Calculated properties

Compound  Space group  Case  Method  Remark  Result
tetragonal HfO₂  -  Mo interstitial (Moᵢ)  r2SCAN meta-GGA  this charge state isn't settled  QTAIM charge of the Mo atom with the defect in the 0 charge state 0.86 e
alpha-AlF3  R-3c  interstitial Mo  r2SCAN meta-GGA  -  QTAIM charge of the Mo atom with the defect in the -2 charge state -0.82 e
B-Nb2O5  C2/c  interstitial Mo  r2SCAN meta-GGA  the guest may have taken a host atom's site  QTAIM charge of the Mo atom with the defect in the +5 charge state 2.70 e
Pb₂ZrTiO₆  R3m  Mo interstitial (Moᵢ)  r2SCAN meta-GGA  this charge state isn't settled  QTAIM charge of the Mo atom with the defect in the 0 charge state 0.86 e; QTAIM charge of the Mo atom with the defect in the -1 charge state 0.74 e
4H-SiC  -  Mo interstitial (Moᵢ)  r2SCAN meta-GGA  this charge state isn't settled  QTAIM charge of the Mo atom with the defect in the +3 charge state 0.77 e; QTAIM charge of the Mo atom with the defect in the +2 charge state 0.35 e
C-type Y₂O₃  -  Mo interstitial (Moᵢ)  r2SCAN meta-GGA  -  QTAIM charge of the Mo atom with the defect in the +6 charge state 2.76 e; QTAIM charge of the Mo atom with the defect in the +5 charge state 2.46 e; QTAIM charge of the Mo atom with the defect in the +4 charge state 2.12 e; QTAIM charge of the Mo atom with the defect in the +3 charge state 1.72 e; QTAIM charge of the Mo atom with the defect in the +2 charge state 1.31 e; QTAIM charge of the Mo atom with the defect in the +1 charge state 0.91 e
tetragonal perovskite PbTiO₃  -  Mo interstitial (Moᵢ)  r2SCAN meta-GGA  -  QTAIM charge of the Mo atom with the defect in the +6 charge state 2.61 e; QTAIM charge of the Mo atom with the defect in the +5 charge state 2.34 e; QTAIM charge of the Mo atom with the defect in the +4 charge state 2.08 e; QTAIM charge of the Mo atom with the defect in the +2 charge state 1.47 e
β-Ga₂O₃  -  Mo interstitial (Moᵢ)  r2SCAN meta-GGA  -  QTAIM charge of the Mo atom with the defect in the +6 charge state 2.87 e; QTAIM charge of the Mo atom with the defect in the +5 charge state 2.68 e; QTAIM charge of the Mo atom with the defect in the +4 charge state 2.33 e; QTAIM charge of the Mo atom with the defect in the +3 charge state 1.89 e; QTAIM charge of the Mo atom with the defect in the +2 charge state 1.70 e
rutile TiO₂  P4₂/mnm  Mo interstitial (Moᵢ)  r2SCAN meta-GGA  this charge state isn't settled  QTAIM charge of the Mo atom with the defect in the +6 charge state 2.84 e; QTAIM charge of the Mo atom with the defect in the +2 charge state 1.83 e; QTAIM charge of the Mo atom with the defect in the +1 charge state 1.64 e; QTAIM charge of the Mo atom with the defect in the 0 charge state 1.47 e
adatom-bearing Mo(110)  -  added Mo atom (originally bonded to 4 Mo) carrying 3 acac, 1.75 nm² cell  r²SCAN+rVV10  a state may be metastable  Mo Bader charge 1.49 e; sum of the Bader charges of the ligands -4.23 e; outward shift of the Mo atom 0.27 Å; shortest surface bond of the Mo atom 2.60 Å; residual coordination number of the Mo atom to the surface 2
cubic InP  F4̄3m  Mo-on-In substitution (Mo_In)  r²SCAN+rVV10  -  QTAIM charge of the Mo atom with the defect in the +1 charge state 1.09 e; QTAIM charge of the Mo atom with the defect in the -1 charge state 0.85 e
zinc-blende GaSb  F4̄3m  Mo-on-Ga substitution (Mo_Ga)  r²SCAN+rVV10  -  QTAIM charge of the Mo atom with the defect in the +1 charge state 0.59 e; QTAIM charge of the Mo atom with the defect in the 0 charge state 0.54 e